Computed values

GaAl2PSb2 (Cm) was studied in r²SCAN-L, where its CBM effective mass equals 0.25 m0.
Within HSE06, InGa2BAs4 (Cm) is found to have a calculated energy band gap of 0.66 eV.